DFT results

Task: estimate the HISS result for near-interfacial V_O defect with one F atom added, a-HfO$_{2}$ on a-InGaZnO$_{4}$ (within non-crystalline InGaZnO$_{4}$, 2.0 Å from interface no. 2) (remark: one site in one model; a nearby site is lower; a lower state of another sort isn't counted; a lower structure may be missing; not checked against measurements).
Answer: passivation reaction energy at the midgap Fermi level of amorphous InGaZnO$_{4}$, chemical potential set by F$_{2}$ molecules (negative if exothermic) -2.64 eV and reaction energy for passivating the defect with HF and liberating 1/2 H$_{2}$, Fermi level at the middle of the amorphous InGaZnO$_{4}$ band gap (exothermic negative) 0.40 eV

Task: estimate the HISS result for a nitrogen dangling bond with three Ga neighbours plus an added F atom, near the interface of a HfO$_{2}$ on GaN(0001) stack (d = 1.2 Å into GaN, interface 2: N-polar GaN(000-1)/HfO$_{2}$) (remark: one site in one model; the site was built around H, so may be tight; a lower structure may be missing; the passivant doesn't stay bonded at the defect; the defect moves or rebonds away from this site; its depth differs with its charge; not checked against measurements).
Answer: passivation reaction energy relative to F$_{2}$ molecules, with the Fermi level at GaN midgap (negative if exothermic) -2.51 eV and reaction energy for defect + HF → passivated defect + 1/2 H$_{2}$ (negative if exothermic), Fermi level at midgap of GaN 0.53 eV

Task: estimate the HISS result for a dangling bond on twofold Si-coordinated N with F added near the Si$_{3}$N$_{4}$/Si(001) interface (within non-crystalline Si$_{3}$N$_{4}$, 1.4 Å from interface no. 2) (remark: one site in one model; the site was built around H, so may be tight; a lower structure may be missing; not checked against measurements).
Answer: energy of the passivation reaction with respect to free F$_{2}$ molecules, for a Fermi level at the center of the Si bandgap (negative values exothermic) -1.09 eV and defect passivation energy with HF as the reactant and 1/2 H$_{2}$ as the byproduct (Fermi energy at the center of the silicon bandgap, negative if exothermic) 1.95 eV

Task: estimate the r2SCAN result for an As dangling bond (backed by two Ga) with added F near the interface of Al2O3 on As-terminated GaAs(001) (0.7 Å beneath the top (001) surface of GaAs, As-terminated, in contact with Al$_{2}$O$_{3}$, interface 1) (remark: one site in one model; the site was built around H, so may be tight; a lower structure may be missing; the passivant doesn't stay bonded at the defect; the defect moves or rebonds away from this site; not checked against measurements).
Answer: passivation reaction energy relative to F$_{2}$ molecules, with the Fermi level at GaAs midgap (negative if exothermic) -4.85 eV and reaction energy for defect + HF → passivated defect + 1/2 H$_{2}$ (negative if exothermic), Fermi level at midgap of GaAs -2.03 eV

Task: estimate the HSE06 result for C on Si's site with added F near the interface of nitrided SiO2 on the polar faces of 4H-SiC (5.8 Å inside 4H-SiC at interface 1 with nitrided SiO$_{2}$ (Si face, (0001))) (remark: one site in one model; not checked against measurements).
Answer: passivation energy E$_{pass}$ vs. F$_{2}$ molecules at E$_{F}$ = E$_{v}$ + E$_{g}$/2 of 4H-SiC (exothermic if negative) 0.95 eV and reaction energy of passivation by HF with 1/2 H$_{2}$ released (negative if exothermic), E$_{F}$ at mid-gap of 4H-SiC 3.85 eV

Task: estimate the HISS result for an O vacancy with added F near the interface of amorphous La2O3 on amorphous SiO2 (2.4 Å into the amorphous La2O3 from interface 1) (remark: one site in one model; a lower structure may be missing; not checked against measurements).
Answer: passivation reaction energy at the midgap Fermi level of amorphous La$_{2}$O$_{3}$, chemical potential set by F$_{2}$ molecules (negative if exothermic) -5.42 eV and reaction energy for passivating the defect with HF and liberating 1/2 H$_{2}$, Fermi level at the middle of the amorphous La$_{2}$O$_{3}$ band gap (exothermic negative) -2.38 eV

Task: estimate the HISS result for the F-decorated V_O near the interface between the (001) face of monoclinic HfO$_{2}$ and amorphous SiO$_{2}$ (at a depth of 0.5 Å in monoclinic HfO$_{2}$ from interface 2) (remark: one site in one model; includes a wider rearrangement of the stack; not checked against measurements).
Answer: passivation reaction energy (negative if exothermic) exchanging atoms with F2 molecules (Fermi level at mid-gap of monoclinic HfO2) -5.37 eV and passivation reaction energy (negative if exothermic) from HF, releasing 1/2 H2 (Fermi level at mid-gap of monoclinic HfO2) -2.33 eV

Task: estimate the HSE06 result for a regular Ge-Ge bond near the interface of GeO$_{2}$ on Ge(001) after nitridation of the GeO$_{2}$, with 2 F atoms added (1.1 Å from interface 2 on the Ge side) (remark: one site in one model; not checked against measurements).
Answer: energy of the passivation reaction with respect to free F$_{2}$ molecules, for a Fermi level at the center of the Ge bandgap (negative values exothermic) -5.29 eV and passivation reaction energy (negative if exothermic) from 2 HF, releasing H2 (Fermi level at mid-gap of Ge) 0.52 eV

Task: estimate the r²SCAN+rVV10 result for an O vacancy with added F near the interface of amorphous Al2O3 on SnO(001) (2.7 Å into the SnO from interface 1) (remark: one site in one model; includes a wider rearrangement of the stack; a lower state of another sort isn't counted; not checked against measurements).
Answer: passivation reaction energy relative to F$_{2}$ molecules, with the Fermi level at SnO midgap (negative if exothermic) -3.23 eV and reaction energy for defect + HF → passivated defect + 1/2 H$_{2}$ (negative if exothermic), Fermi level at midgap of SnO -0.41 eV

Q: What does HSE06 give for a Si dangling bond (backed by three Si, a centre of the Pb family) with added F near the interface of Si(001)/Si$_{2}$N$_{2}$O interface (0.9 Å from interface 1 on the Si side) (remark: one site in one model; the site was built around H, so may be tight; a lower structure may be missing; not checked against measurements)?
A: The energy of the passivation reaction with respect to free F$_{2}$ molecules, for a Fermi level at the center of the Si bandgap (negative values exothermic) is -4.56 eV and the defect passivation energy with HF as the reactant and 1/2 H$_{2}$ as the byproduct (Fermi energy at the center of the silicon bandgap, negative if exothermic) is -1.66 eV.

Q: What does HISS give for an O vacancy with 2 F atoms added near the interface between SiO$_{2}$ and GaN(1-100) (within non-crystalline SiO$_{2}$, 0.7 Å from interface no. 1) (remark: one site in one model; not checked against measurements)?
A: The passivation reaction energy relative to F$_{2}$ molecules, with the Fermi level at GaN midgap (negative if exothermic) is -8.57 eV and the passivation reaction energy (negative if exothermic) from 2 HF, releasing H2 (Fermi level at mid-gap of GaN) is -2.49 eV.

Task: estimate the HISS result for a regular Si-Si bond plus F near the Si$_{4}$O$_{5}$N$_{2}$-on-Si(001) interface (within non-crystalline Si$_{4}$O$_{5}$N$_{2}$, 0.1 Å from interface no. 2) (remark: one site in one model; a lower state of another sort isn't counted; its depth differs with its charge; not checked against measurements).
Answer: energy of the passivation reaction with respect to free F$_{2}$ molecules, for a Fermi level at the center of the Si bandgap (negative values exothermic) -3.08 eV and defect passivation energy with HF as the reactant and 1/2 H$_{2}$ as the byproduct (Fermi energy at the center of the silicon bandgap, negative if exothermic) -0.04 eV